Calculated properties

[rev-vdW-DF2] Al(hfac)(CH3) adsorbed on Al-terminated θ-CuAl2(001), hfac: hexafluoroacetylacetonate (remark: this method missed its lab check): formation energy (against Al(s), CH4(g), H2O(g), HF(g) and H2(g)) = 6.22 eV
[r²SCAN+rVV10//rev-vdW-DF2] CH2 adsorbed on the Mo(111) surface (remark: the same calculation in rev-vdW-DF2 missed its lab check): formation energy (against CH4(g) and H2(g)) = 0.52 eV
[RPBE//rev-vdW-DF2] CHF2 adsorbed on the Ir(211) surface (remark: the same calculation in rev-vdW-DF2 missed its lab check): formation energy (against HF(g), CH4(g) and H2(g)) = 2.02 eV
[DD-PBE0] O at an interstitial site in low-density amorphous InGaZnO4, ρ = 4.75 g cm⁻³, averaged over sites, EF = CBM, ½O2 reference (remark: a learned potential made the glass; not checked against measurements, and a related check on crystals missed): formation energy (charge 0) = 0.85 eV, formation energy (charge -2) = -2.56 eV
[RPBE//rev-vdW-DF2] CH3CC adsorbed on the Ru(0001) surface (remark: the same calculation in rev-vdW-DF2 missed its lab check): formation energy (against CH4(g) and H2(g)) = 3.24 eV
[HISS] an O vacancy near the interface of amorphous Al2O3 on amorphous InGaZn4O7, 3.8 Å into the amorphous InGaZn4O7 from interface 2, at a site bonded to 1 Ga + 1 In + 1 Zn, Fermi level at the VBM of amorphous InGaZn4O7, against O2 molecules (remark: one site in one model; not checked against measurements): formation energy (charge +1) = 2.29 eV, formation energy (charge 0) = 4.10 eV
[optB88-vdW//rev-vdW-DF2] SiCl2SiCl3 on the Si-terminated tetragonal MoSi2(112) surface at an initial O coverage of 9.7 atoms/nm², 1.24 nm² surface supercell (remark: the same calculation in rev-vdW-DF2 missed its lab check on clean surfaces; the surface itself rearranges; the layer rearranges into a lower form than its reference; the layer has a lower arrangement that the search missed; the search may have missed a lower arrangement of the layer; may include a further rebuilding of the surface): formation energy (against HCl(g), SiH4(g) and H2(g)) = -5.53 eV, change in adsorption energy from the clean surface (positive if weaker) = 0.08 eV
[HISS] substitutional nitrogen impurity (N_O) in an amorphous oxide of Ga and Zn in the atomic ratio 1:2, former O site (4 × Zn, originally 1.96, 1.97, 1.99, 2.00 Å), EF at CB edge, vs. 1/2 N2 and 1/2 O2 (remark: a learned potential made the glass; not checked against measurements, and a related check on crystals missed; one site in one model): formation energy (charge +1) = 7.36 eV, formation energy (charge -1) = 3.62 eV
[optB88-vdW//rev-vdW-DF2] TaCp(CO)2 adsorbed on Al-terminated Al3Ta(110) (remark: the same calculation in rev-vdW-DF2 missed its lab check; some starts fell apart, so it may be short-lived): formation energy (against Ta(s), CH4(g), H2O(g) and H2(g)) = 7.02 eV
[HISS] N on O's site in amorphous In-Zn oxide (In:Zn = 2:1), at an O site originally bonded to In at 2.11 Å, In at 2.14 Å, In at 2.16 Å, Zn at 2.39 Å, Fermi level at the conduction band minimum, against ½N2 and ½O2 (remark: a learned potential made the glass; not checked against measurements, and a related check on crystals missed; a single hole may be bound too weakly; one site in one model): formation energy (charge 0) = 4.95 eV
[optB88-vdW//rev-vdW-DF2] atomic Si adsorbed on Rh(111) precovered with 10.2 Si per nm², 1.57 nm² cell (remark: the same calculation in rev-vdW-DF2 missed its lab check on clean surfaces; the surface itself rearranges; an adsorbed state may be short-lived): formation energy (against SiH4(g) and H2(g)) = -0.51 eV
[rev-vdW-DF2] CH2NH2 adsorbed on Co(0001) (remark: this method missed its lab check): formation energy (against CH4(g), NH3(g) and H2(g)) = 0.57 eV